DFT results

At the Meep, on r²SCAN with the gap of HSE06 level, tetragonal SnIF [P4/nmm] (gap: HSE06, wavelength: 248, period: 100, width: 30, height: 150) shows a wire-grid polarizer extinction ratio at 248 nm of 44.2 dB and a transmittance of the wire-grid polariser at a wavelength of 248 nm of 38 %. At the Meep, on r²SCAN+rVV10 with the gap of HSE06 level, rhombohedral Hf3Ni3Bi3Sb [R3c] shows a wire-grid polarizer extinction ratio at 248 nm of 31.1 dB and a transmittance of the wire-grid polariser at a wavelength of 248 nm of 51 %. At the an index that was given by hand level, columbite-type zinc metavanadate (gap: HSE06, wavelength: 248, period: 100, width: 30, height: 150) (remark: with an index that was given by hand) shows a wire-grid polarizer extinction ratio at 248 nm of 62.9 dB, a transmittance of the wire-grid polariser at a wavelength of 248 nm of 41 %, an index of refraction of the film at 248 nm of 2.78 and a k_film(248 nm) of 1.62. At the an index that was given by hand level, delafossite CuCoO2 [R-3m] (gap: HSE06, wavelength: 248, period: 100, width: 30, height: 150) (remark: with an index that was given by hand) shows a wire-grid polarizer extinction ratio at 248 nm of 52.3 dB, a transmittance of the wire-grid polariser at a wavelength of 248 nm of 41 %, an index of refraction of the film at 248 nm of 2.82 and a k_film(248 nm) of 1.53. According to Meep, on r²SCAN with the gap of HSE06, orthorhombic AgCd2Te2I [Cmc21] has a wire-grid polarizer extinction ratio at 248 nm of 31.4 dB and a transmittance of the wire-grid polariser at a wavelength of 248 nm of 45 %. According to Meep, on r²SCAN+rVV10 with the gap of HSE06, tetragonal Pt2ZrSe4 [I41/a] has a wire-grid polarizer extinction ratio at 248 nm of 40.5 dB and a transmittance of the wire-grid polariser at a wavelength of 248 nm of 40 %. At the Meep, on r²SCAN with the gap of HSE06 level, α-NaFeO2-type SrHfN2 shows a wire-grid polarizer extinction ratio at 248 nm of 23.3 dB and a transmittance of the wire-grid polariser at a wavelength of 248 nm of 49 %. According to Meep, on PBEsol, rhombohedral nickel nitride [R-3c] (gap: HSE06, wavelength: 248, period: 100, width: 30, height: 150) has a wire-grid polarizer extinction ratio at 248 nm of 23.3 dB and a transmittance of the wire-grid polariser at a wavelength of 248 nm of 46 %. According to Meep, on r²SCAN with the gap of HSE06, Ca4LaBiTe4 [I4/m] has a wire-grid polarizer extinction ratio at 248 nm of 49.3 dB and a transmittance of the wire-grid polariser at a wavelength of 248 nm of 42 %. According to Meep, on r²SCAN, hexagonal Re3Ru2OsB9 [P-62m] has a wire-grid polarizer extinction ratio at 248 nm of 36.9 dB and a transmittance of the wire-grid polariser at a wavelength of 248 nm of 44 %. According to Meep, on r²SCAN with the gap of HSE06, tetragonal Li2MgGeTe4 [I-4] has a wire-grid polarizer extinction ratio at 248 nm of 45.3 dB and a transmittance of the wire-grid polariser at a wavelength of 248 nm of 37 %. According to Meep, on r²SCAN with the gap of HSE06, tetragonal Mg2SiTe4 [I-4] has a wire-grid polarizer extinction ratio at 248 nm of 49.4 dB and a transmittance of the wire-grid polariser at a wavelength of 248 nm of 39 %. According to Meep, on r²SCAN with the gap of HSE06, monoclinic SrLaBi3Nb2O11Te [P21] (gap: HSE06, wavelength: 248, period: 100, width: 30, height: 150) has a wire-grid polarizer extinction ratio at 248 nm of 48.7 dB and a transmittance of the wire-grid polariser at a wavelength of 248 nm of 42 %. According to Meep, on r²SCAN+rVV10 with the gap of HSE06, monoclinic KGaTe2 [Cc] (gap: HSE06, wavelength: 248, period: 100, width: 30, height: 150) has a wire-grid polarizer extinction ratio at 248 nm of 44.9 dB and a transmittance of the wire-grid polariser at a wavelength of 248 nm of 40 %. At the Meep, on r²SCAN level, rhombohedral Re3B [R-3c] shows a wire-grid polarizer extinction ratio at 248 nm of 35.0 dB and a transmittance of the wire-grid polariser at a wavelength of 248 nm of 50 %. At the Meep, on r²SCAN+rVV10 with the gap of HSE06 level, monoclinic Na4In3AlTe8 [Cc] shows a wire-grid polarizer extinction ratio at 248 nm of 47.9 dB and a transmittance of the wire-grid polariser at a wavelength of 248 nm of 40 %. At the an index that was given by hand level, tetragonal LiBa2GaP2H2 [P-4m2] (gap: HSE06, wavelength: 248, period: 100, width: 30, height: 150) (remark: with an index that was given by hand) shows a wire-grid polarizer extinction ratio at 248 nm of 50.6 dB, a transmittance of the wire-grid polariser at a wavelength of 248 nm of 40 %, an index of refraction of the film at 248 nm of 2.87 and a k_film(248 nm) of 1.68. At the Meep, on r²SCAN with the gap of HSE06 level, tetragonal LaBi2Al5S12 [I41/acd] (gap: HSE06, wavelength: 248, period: 100, width: 30, height: 150) shows a wire-grid polarizer extinction ratio at 248 nm of 41.8 dB and a transmittance of the wire-grid polariser at a wavelength of 248 nm of 42 %. According to Meep, on r²SCAN, tetragonal SrIr2CdBi2 [P-4m2] (gap: HSE06, wavelength: 248, period: 100, width: 30, height: 150) has a wire-grid polarizer extinction ratio at 248 nm of 31.7 dB and a transmittance of the wire-grid polariser at a wavelength of 248 nm of 44 %. At the Meep, on r²SCAN with the gap of HSE06 level, hexagonal barium titanium oxide [P63/mmc] shows a wire-grid polarizer extinction ratio at 248 nm of 18.7 dB and a transmittance of the wire-grid polariser at a wavelength of 248 nm of 54 %. According to Meep, on r²SCAN with the gap of HSE06, cubic pyrochlore cadmium pyroniobate has a wire-grid polarizer extinction ratio at 248 nm of 37.6 dB and a transmittance of the wire-grid polariser at a wavelength of 248 nm of 23 %. At the Meep, on r²SCAN+rVV10 with the gap of G0W0@r²SCAN level, chalcopyrite lithium indium telluride (gap: G0W0, wavelength: 248, period: 100, width: 30, height: 150) shows a wire-grid polarizer extinction ratio at 248 nm of 45.0 dB and a transmittance of the wire-grid polariser at a wavelength of 248 nm of 42 %. According to Meep, on r²SCAN with the gap of HSE06, monoclinic Tl2Ti2O7 [P21] has a wire-grid polarizer extinction ratio at 248 nm of 50.7 dB and a transmittance of the wire-grid polariser at a wavelength of 248 nm of 41 %. At the Meep, on r²SCAN level, rhombohedral Ba4Pb3Ti4Nb4O24 [R-3m] shows a wire-grid polarizer extinction ratio at 248 nm of 52.8 dB and a transmittance of the wire-grid polariser at a wavelength of 248 nm of 41 %.